Calculated properties

LiScTe2 (space group R3m), (11-20) surface, 6.9 Å film by HSE06 hybrid DFT => ionization energy 5.72 eV
diarsenic triselenide (As2Se3) (space group C2/m, No. 12), two-dimensional (2D) nanosheet, number of layers: 1 by HSE03 => ionization energy 5.48 eV
NaSnBi2 (space group P4/mmm, No. 123) by WC => calculated band gap 0.00 eV
Li2NbBiO6 (space group R3, No. 146), neutral vacancy on the Li sublattice (site 2 of 2), periodic cell with 40 atoms by DFT (PBEsol) => net spin moment of the cell 0.999 μB, largest spin moment on one atom 0.149 μB
ZrVAs2Cl2 (space group Pm), sheet, 1 layer by MACE-MPA-0 (machine-learned potential) (remark: doubtful: it includes the strain energy of another functional's geometry) => energy of formation -0.80 eV/atom
TiMo5(100) surface (space group P2/m, No. 10), 5.5 Å thick film by DFT (PBE) => surface energy 3.15 J/m2
SnSiC2 (space group P63mc), neutral Si vacancy, 32-atom cell, from the pure elements by DFT-LDA (remark: doubtful: it includes the strain energy of another functional's geometry) => defect formation energy 6.06 eV
SnGeCSi5 (space group Cm) by MACE-MPA-0 (machine-learned potential) (remark: doubtful: it relaxed to a cell whose proportions differ from the given one's by over 8%) => transverse speed of sound in a polycrystal 2.693 km/s, elastic Debye temperature 334.8 K
Mo3C2P (space group R32, No. 155), substitutional B impurity at the C site, substitution level 1/8 by DFT (PBE) => density of states within about 0.4 eV of the Fermi level 0.274 states/eV per atom
L10 NiFe(110) surface, 8.9 Å thick film by vdW-DF2 => density of states within about 0.2 eV of the Fermi level 0.861 states/eV per atom, spin polarisation near the Fermi level -68.92 %, largest spin moment on one atom 3.010 μB
SnSi2Ge3(100) surface (space group I-4m2, No. 119), slab thickness 8.1 Å, H-passivated by HSE06@PBE => calculated smallest direct gap 1.490 eV
Ga4Al2N5P (space group P3m1) by r2SCAN meta-GGA => lattice constant a 3.260 Å, lattice constant c 16.17 Å
LiPS3 (space group C2/m, No. 12), neutral S-on-Li antisite defect, periodic cell with 30 atoms by DFT (PBE) (remark: doubtful: the moment doesn't fit the electron count, so bands are partly filled on this k-mesh) => net spin moment of the cell 0.543 μB, largest spin moment on one atom 0.027 μB
Ta2WMo2 (space group I4mm, No. 107) by DFT (PBEsol) => bulk modulus 263 GPa
TaW, thin (010)-oriented layer, ≈9-Å-thick layer, film plane {110} in the underlying cubic frame, outermost Ta exchanged for Nb by DFT (PBE) => calculated band gap 0.00 eV
PbSiGe2 (space group P-4m2), As substituting for Ge, 1 in 16 by DFT (PBEsol) => substitution energy 0.22 eV
rock-salt vanadium(IV) carbide(001) surface (space group Fm-3m, No. 225), 4.1 Å thick film by DFT (PBEsol) => mean distance to the nearest neighbour 1.995 Å, distance between the film's outermost nuclei 2.132 Å, shortest distance between two atoms 1.995 Å
SiV2MoO10 (space group P-4, No. 81) by PET-MAD-S 1.6+D3(BJ) (machine-learned potential) => elastic constant C44 32.65 GPa
Ti5C2N3 (space group I4/mmm, No. 139) by PET-OMat-S (machine-learned potential) => energy of formation -1.45 eV/atom
alpha-tin(II) oxide, two-dimensional (2D) nanosheet, 4 ML by DFT-LDA => ionization energy 4.27 eV; vs measured: SnO (P4/nmm): ionisation energy = 4.65 eV (film, p-type, measured in air, photoelectron spectroscopy in air)
LiMg2(0001) surface (space group P63/mmc, No. 194), 15.1 Å thick film by PET-OMat-S (machine-learned potential) => surface energy 0.63 J/m2
Ta2WSi6(001) surface (space group C222, No. 21), 6.5 Å thick film by r2SCAN meta-GGA => density of states within about 0.2 eV of the Fermi level 0.728 states/eV per atom
vanadium oxymonochloride (VOCl) (space group Pmmn, No. 59) by DFT-LDA (remark: doubtful: it includes the strain energy of another functional's geometry) => energy of formation -2.04 eV/atom; vs measured: formation enthalpy = -600 kJ/mol, or -2.07 eV/atom (298.15 K)
RbScO2 (space group P63/mmc), (11-20) surface, 8.2 Å film by r2SCAN meta-GGA => ionization energy 3.02 eV